At the DFT (r2SCAN) level, LiAlGeSe4 (I-4) shows a shear modulus of 18 GPa and a Young's modulus of 44 GPa. According to r2SCANh, RbCuZrTe3 (Cmcm) has a volume of 31.2 Å³ per atom. According to DFT (r2SCAN), Sc3Ni2 (R-3) has a volume of 18.0 Å³ per atom. According to DFT (r2SCAN), SrMg2V2O8 (I41cd) has a net magnetic moment of 0.00 μB per atom. According to DFT (r2SCAN), monazite-type calcium sulfate has a depth of the self-trapped hole's level of 2.41 eV and a hole self-trapping energy of 0.937 eV. At the DFT (r2SCAN) level, Co3Al2B2 (Cmmm) shows a net magnetic moment of 0.32 μB per atom. At the DFT (r2SCAN) level, Sn3WO6 (R-3) shows a volume of 14.8 Å³ per atom. According to DFT (r2SCAN), CsGdMo2O8 (Pccm) (remark: the magnetic order is undecided) has a net magnetic moment of 0.00 μB per atom.